According to HSE06-D3(BJ) on r2SCAN+rVV10 geometries, one Kr atom on free-standing monolayer h-BN with a six-atom hole (one ring) whose 6 rim atoms each carry one H (remark: r2SCAN+rVV10 missed its lab check on the few such cases measured) has an Ead at the equilibrium physisorption distance (negative means bound) of -0.136 eV.